Calculated properties

wurtzite aluminum nitride, complex of substitutional Zn on the Al site and a missing Al atom, charge -1, spin 3/2, about Cs symmetry, nucleus: N with 2 Al at 1.83 to 1.84 Å and 1 Zn at 1.97 Å, with the most spin; HSE; nitrogen-14 hyperfine interaction tensor eigenvalue closest to zero -1.03 MHz; ¹⁴N principal hyperfine coupling constant (middle by magnitude) -1.51 MHz; A(¹⁴N) principal value (largest in magnitude) 34.4 MHz; core-polarization contribution to the ¹⁴N isotropic hyperfine coupling constant -12.1 MHz